Computed values

With optB88-vdW//rev-vdW-DF2, we obtain for SiHCl2 adsorbed on Si-terminated MnP-type RhSi(011) (axes b < a < c) precovered with 8.8 Cl per nm² (1.58 nm² cell) (remark: the same calculation in rev-vdW-DF2 missed its lab check on clean surfaces; the layer rearranges into a higher form than its reference, and a lower one may exist; an adsorbed state may be short-lived) a formation energy referenced to gas-phase HCl, SiH4 and H2 of -1.87 eV and an adsorption energy relative to that on the clean surface (positive = destabilized) of 1.15 eV. Calculations on the [In(OH)3-OSi(OH)3]⁻ + OH⁻ reaction (In–O bond cleavage, aqueous, cluster model of In silicate) (1 M etchant, +3 explicit H2O, hydrolytic cleavage) with r2SCAN-D4/SMD//B3LYP-D4 (remark: this method missed its lab check; continuum solvation is poor at so high a charge; includes the metal's uptake of water; the metal may hold too few waters; forms with a further bridge, which can be much lower, were left out) yield a Gibbs free energy change from the separated reactants to the product complex at 25 °C of -11.2 kJ mol⁻¹. With harmonic transition-state theory on rev-vdW-DF2, we obtain for IrH(CO)4* → Ir(CO)4* + H* on Ir(111) already carrying 5.8 × 10¹⁴ NH/cm² (in-plane cell area 1.03 nm²) (remark: this method missed its lab check on clean surfaces' barriers; the layer rearranges into a higher form than its reference, and a lower one may exist; an adsorbed state may be short-lived; may be too fast, as any rise to the separated fragments isn't counted) a log10(kf/s⁻¹) at 200 °C of 12.4, a log10(kf/s⁻¹) at 300 °C of 12.6 and a log10(kf/s⁻¹) at 400 °C of 12.7. Calculations on one water molecule incorporated either molecularly or dissociatively (two OH) in amorphous InGaO of composition In:Ga = 1:5 (charge 0, as two hydroxyls, with O bonded to Ga at 1.92 Å, In at 2.15 Å, and O bonded to Ga at 1.95 Å, In at 2.18 Å) with r²SCAN (remark: a learned potential made the glass) yield a maximum harmonic wavenumber ν̃_max of the defect atoms, host held fixed of 3738 cm^-1 and a mean q_Bader of that O of -1.27 e. Calculations on the homogeneous gas-phase protolytic reaction between RhCl3 and CH3CH2OH producing Rh(CH3CH2O)Cl2 and HCl with ωB97X-D3(BJ) yield a reacting H-O bond distance in reactant 2 of 0.96 angstrom and a Mayer bond order of the reacting H-O bond in the second reactant of 0.98. With binary-encounter-Bethe (BEB) theory on G0W0 levels//ωB97X-D3(BJ), we obtain for gaseous RuO2Cl2 (name: dichlorodioxoruthenium) (remark: not checked against measurements) a σ_ion (total, electron impact, 12 eV) of 0.140 Å², a σ_ion (total, electron impact, 15 eV) of 1.48 Å², a σ_ion (total, electron impact, 20 eV) of 4.56 Å², a σ_ion (total, electron impact, 30 eV) of 8.97 Å², a σ_ion (total, electron impact, 50 eV) of 12.9 Å² and a σ_ion (total, electron impact, 70 eV) of 13.9 Å². With HSE06 on r2SCAN geometries, we obtain for an O atom (bonded to 1 In and 3 Zn; 3.28 Å from the defect) (the higher in coupling of 2 such) at an O vacancy with one H 3.7 Å away (charge -1; as H on metal; the missing O was bonded to 4 Zn; the metals nearest to the vacant site are Zn at 1.3 Å, Zn at 1.7 Å, Zn at 1.7 Å, Zn at 2.8 Å and In at 3.3 Å) in amorphous oxide of In and Zn in the atomic ratio 1:3 (remark: such values missed their lab check; a learned potential made the glass; it may ionize in a larger cell; metals trap two of the electrons, and in HSE06 such forms are almost never as stable as charge +1; includes a lasting rearrangement of the glass) a ¹⁷O quadrupole coupling C_Q (eQV_zz/h) of -2.67 MHz. With r2SCAN+rVV10, we obtain for the band of the C-O stretch of O bonded to C and two Mo (the highest in wavenumber of 3 such; one mode per cell) at the reacting site after the step Ru(dmbd)(CO)3 → Ru(dmbd)(CO)2* + CO* (dmbd = 2,3-dimethylbutadiene) on pristine Mo(110) (in-plane cell area of 1.1 nm²) (remark: not checked against measurements; the product may have lower forms) an out-of-plane IR intensity per cell of 13 km/mol.